Calculated properties

CsRbLi4I6 (cesium rubidium lithium iodide) (space group #12) / r2SCAN / average I-site bond length (first coordination sphere): 2.946 angstrom